Calculated properties

Ca$_{1.3}$Ba$_{0.7}$CuO$_{3}$ in Immm, random alloy
functional: DFT (r2SCAN)
ΔE$_{f}$: -2.28 eV/atom

hexagonal manganese niobium sulfide MnNb$_{4}$S$_{8}$ in P6$_{3}$/mmc
functional: DFT (r2SCAN)
ΔE$_{f}$: -1.31 eV/atom

BiTh2N2 in I4/mmm
functional: DFT (r2SCAN)
ΔE$_{f}$: -1.73 eV/atom

AgIn$_{0.5}$Ga$_{0.5}$O$_{2}$ in R$\bar{3}$m, random alloy
functional: DFT (r2SCAN)
ΔE$_{f}$: -1.31 eV/atom

Sm$_{0.267}$Hf$_{0.733}$N in Fm$\bar{3}$m, random alloy
functional: DFT (r2SCAN)
ΔE$_{f}$: -1.82 eV/atom

monoclinic Sn$_{2}$(SO$_{4}$)F$_{2}$·H$_{2}$O in P2$_{1}$/c
functional: r2SCAN+rVV10
ΔE$_{f}$: -1.65 eV/atom

FeSi$_{0.767}$Al$_{0.233}$ in Pm$\bar{3}$m, random alloy
functional: DFT (r2SCAN)
ΔE$_{f}$: -0.29 eV/atom

trigonal nickel platinum iridium oxide NiPtIrO$_{6}$ in P$\bar{3}$1c
functional: DFT (r2SCAN)
ΔE$_{f}$: -0.73 eV/atom

Ir$_{0.067}$Si$_{0.933}$C in F$\bar{4}$3m, random alloy
functional: DFT (r2SCAN)
ΔE$_{f}$: -0.16 eV/atom

orthorhombic zirconium selenide ZrSe$_{5}$ in Cmcm
functional: r2SCAN+rVV10
ΔE$_{f}$: -0.79 eV/atom

Ta$_{0.75}$Ti$_{2.25}$Ge in I$\bar{4}$, random alloy
functional: DFT (r2SCAN)
ΔE$_{f}$: -0.46 eV/atom

ScPt$_{0.5}$Co$_{0.5}$Si in Pnma, random alloy
functional: DFT (r2SCAN)
ΔE$_{f}$: -1.01 eV/atom

rhombohedral intermetallic Sr$_{2}$CuGa in R3m
functional: r2SCAN+rVV10
ΔE$_{f}$: -0.26 eV/atom

Cr$_{0.375}$Cd$_{0.625}$Se in P6$_{3}$mc, random alloy
functional: r2SCAN+rVV10
ΔE$_{f}$: -0.60 eV/atom

Ti$_{0.25}$Sc$_{0.75}$Te in P6$_{3}$/mmc, random alloy
functional: r2SCAN+rVV10
ΔE$_{f}$: -1.22 eV/atom

Cr$_{0.031}$Sr$_{0.969}$O in Fm$\bar{3}$m, random alloy
functional: DFT (r2SCAN)
ΔE$_{f}$: -2.92 eV/atom